[r2SCAN+rVV10] α-cristobalite SiO2(101) with 4.9 single silanols per nm², surface O atom (bonded to H and Si, and to Ga of the adsorbate; level with the adsorbate-free surface's top heavy atom) beside the adsorbed product of the step Ga-O-H* + HfCl4 → Ga-O-HfCl3* + HCl (earlier: GaMe3 binds at O-H and loses Me as CH4, then H2O replaces the grafted group's Me with OH, releasing CH4 (twice)), coverage 0.61 per nm² (remark: the product may have lower forms): oxygen–hydrogen bond length = 0.97 angstrom, oxygen–silicon bond length = 1.68 angstrom, O(surface)-Ga(adsorbate) bond distance = 2.08 angstrom